First-principles data

Si–H bond cleavage in SiH₂(OH)-H by F⁻ in aqueous solution (3 extra explicit H2O, [etchant] = 1 M, associative pathway) was studied in ωB97M-V/C-PCM//B3LYP-D4 (remark: this method missed its lab check), where its Gibbs energy of activation at 25 °C taken as the largest increase from the reactants or any preceding minimum equals 76.5 kJ/mol and its log10 of the Eyring rate constant per bond (s⁻¹) at 25 °C and 1 M etchant equals -0.6.
Within ωB97M-V/C-PCM//B3LYP-D4, the aqueous cleavage of the Si-H bond of Si(OH)3-H by acid hydrolysis with H3O⁺ (3 further explicit waters, etchant at 1 mol/L, associative path) (remark: this method missed its lab check; probably too high, as the hydronium must stay beside the bond) is found to have a Gibbs energy of activation at 25 °C taken as the largest increase from the reactants or any preceding minimum of 123.6 kJ/mol and a log10 of the Eyring rate constant per bond (s⁻¹) at 25 °C and 1 M etchant of -8.9.
the aqueous cleavage of the Si-H bond of Si(SiH3)F2-H (a cluster model of silicon) by NH2O⁻ (3 further explicit waters, etchant at 1 mol/L, an alternative to the lowest path found, associative path) was studied in DLPNO-CCSD(T)/CBS//B3LYP-D4 plus ωB97M-V/SMD solvation (remark: this method missed its lab check; rough, as a constrained structure stands in for a saddle), where its Gibbs energy of activation at 25 °C taken as the largest increase from the reactants or any preceding minimum equals 67.7 kJ/mol.
the aqueous cleavage of the Ge-Ge bond of Ge(GeH3)(OH)2-GeH3 (a cluster model of germanium) by F⁻ (2 further explicit waters, etchant at 1 mol/L, associative path) was studied in r2SCAN-D4/SMD//B3LYP-D4 (remark: this method missed its lab check; ωB97M-V's barriers for Ge and SiGe are far above those from measured etch rates), where its Gibbs energy of activation at 25 °C taken as the largest increase from the reactants or any preceding minimum equals 86.7 kJ/mol and its log10 of the Eyring rate constant per bond (s⁻¹) at 25 °C and 1 M etchant equals -2.4.
Within r2SCAN-D4/SMD//B3LYP-D4, Si–N bond cleavage by H₃PO₄ together with H₃O⁺ in the silicon nitride cluster model Si(NH₂)F₂-N(SiH₃)₂ in aqueous solution (with 3 extra water molecules treated explicitly, 1 mol L⁻¹ preassembled etchant, via an associative pathway) (remark: this method missed its lab check; probably overstates the barrier, as another protonated group would leave first; ωB97M-V's Si-N barriers are far below those from measured etch rates) is found to have a Gibbs energy of activation at 25 °C taken as the largest increase from the reactants or any preceding minimum of 31.0 kJ/mol and a log10 of the Eyring rate constant per bond (s⁻¹) at 25 °C and 1 M preassociated etchant of 7.4.
Within ωB97M-V/C-PCM//B3LYP-D4, the aqueous cleavage of the Si-O bond of Si(OH)3-OC2H5 (a cluster model of deposited SiO2) by water (helped by H3PO4) (3 further explicit waters, etchant at 1 mol/L, an alternative to the lowest path found, associative path) (remark: this method missed its lab check) is found to have a Gibbs energy of activation at 25 °C taken as the largest increase from the reactants or any preceding minimum of 88.0 kJ/mol.
Within PBE0-D3(BJ)/SMD//B3LYP-D4, OH⁻-mediated Sn–O bond cleavage in the SnF₃-OSi(OH)₃ cluster model of tin silicate in aqueous solution (extra explicit H2O: 3, etchant: 1 mol/L, reaction type: hydrolysis) (remark: this method missed its lab check; the metal has fewer neighbors than in many solids, so may react far more easily than its film; the metal may hold too few waters; ωB97M-V's barriers on metals are below measured ones; forms with a further bridge, which can be much lower, were left out) is found to have a Gibbs energy of activation at 25 °C taken as the largest increase from the reactants or any preceding minimum of 46.8 kJ/mol and a log10 of the Eyring rate constant per bond (s⁻¹) at 25 °C and 1 M etchant of 4.6.
the aqueous cleavage of the Si-N bond of Si(NH2)2F-NH2 (a cluster model of silicon nitride) by water (helped by H3PO4) (3 further explicit waters, etchant at 1 mol/L, associative path) was studied in PBE0-D3(BJ)/SMD//B3LYP-D4 (remark: this method missed its lab check; another of the molecules may react from a side branch more easily; ωB97M-V's Si-N barriers are far below those from measured etch rates), where its Gibbs energy of activation at 25 °C taken as the largest increase from the reactants or any preceding minimum equals 51.0 kJ/mol and its log10 of the Eyring rate constant per bond (s⁻¹) at 25 °C and 1 M etchant equals 3.9.